Computed values

Crystal  Symmetry  System  Theory  Result
Ti₃Os₂SnO  Fd-3m, no. 227  -  DFT (r2SCAN)  crystal density 10.74 g/cc; decomposition energy (negative if stable) 290 meV per atom; crystal binding energy relative to isolated atoms 6.17 eV atom⁻¹; total density of states (TDOS) at EF 0.39 per eV per atom
Ga₂AlGe₃As₃O₁₈  P312, no. 149  -  DFT (r2SCAN)  crystal density 5.92 g/cc; decomposition energy (negative if stable) 61 meV per atom; crystal binding energy relative to isolated atoms 4.75 eV atom⁻¹
BaCe2Ir5  R-3m  no spin  DFT (r2SCAN)  crystal density 11.03 g/cc; crystal binding energy relative to isolated atoms 6.30 eV atom⁻¹; total density of states (TDOS) at EF 1.393 per eV per atom
ErNi₄P₂  P4₂/mnm, no. 136  -  DFT (r2SCAN)  crystal density 8.78 g/cc; decomposition energy (negative if stable) -1 meV per atom; total density of states (TDOS) at EF 0.69 per eV per atom
kravtsovite (PdAg₂S)  -  -  DFT (r2SCAN)  crystal density 8.46 g/cc; crystal binding energy relative to isolated atoms 3.39 eV atom⁻¹; total density of states (TDOS) at EF 0.102 per eV per atom
Ni₂Rh₃Cd₂Zn₃Al  I4mm, no. 107  -  DFT (r2SCAN)  crystal density 9.48 g/cc; crystal binding energy relative to isolated atoms 3.68 eV atom⁻¹; total density of states (TDOS) at EF 0.404 per eV per atom
NdTbGaAlO₆  P-1, no. 2  -  DFT (r2SCAN)  crystal density 7.56 g/cc; decomposition energy (negative if stable) 29 meV per atom
Ni₇RhCu₇Zn₁₃Ge₄  P4mm, no. 99  -  r2SCAN+rVV10  crystal density 8.89 g/cc; crystal binding energy relative to isolated atoms 3.51 eV atom⁻¹; total density of states (TDOS) at EF 0.347 per eV per atom
Cs5Y6CuSe12  P21/m  -  r2SCAN+rVV10  crystal density 5.03 g/cc; decomposition energy (negative if stable) 15 meV per atom; crystal binding energy relative to isolated atoms 4.71 eV atom⁻¹
NiPt₇  P-43m, no. 215  -  DFT (r2SCAN)  crystal density 19.89 g/cc; decomposition energy (negative if stable) 9 meV per atom; crystal binding energy relative to isolated atoms 5.60 eV atom⁻¹; total density of states (TDOS) at EF 0.98 per eV per atom
Ba3Ge2H2O6  R-3m  -  r2SCAN+rVV10  crystal density 5.25 g/cc; decomposition energy (negative if stable) 73 meV per atom; crystal binding energy relative to isolated atoms 5.00 eV atom⁻¹
YThBeAl₂Si₃  P3m1, no. 156  -  DFT (r2SCAN)  crystal density 4.97 g/cc; decomposition energy (negative if stable) 42 meV per atom; crystal binding energy relative to isolated atoms 4.87 eV atom⁻¹; total density of states (TDOS) at EF 0.29 per eV per atom
Hf₈Zr₈C₁₂F₉  P-3m1, no. 164  -  DFT (r2SCAN)  crystal density 8.61 g/cc; crystal binding energy relative to isolated atoms 7.21 eV atom⁻¹; total density of states (TDOS) at EF 0.124 per eV per atom
CuZnSiP₅  I-4, no. 82  -  DFT (r2SCAN)  crystal density 3.61 g/cc; decomposition energy (negative if stable) 46 meV per atom; crystal binding energy relative to isolated atoms 3.61 eV atom⁻¹
RaNi₂P₄  Immm, no. 71  -  DFT (r2SCAN)  crystal density 6.16 g/cc; decomposition energy (negative if stable) 6 meV per atom; crystal binding energy relative to isolated atoms 4.17 eV atom⁻¹; total density of states (TDOS) at EF 0.29 per eV per atom
BaSnAs₂  C2/c, no. 15  treated as non-magnetic  DFT (r2SCAN)  crystal density 5.27 g/cc; crystal binding energy relative to isolated atoms 3.52 eV atom⁻¹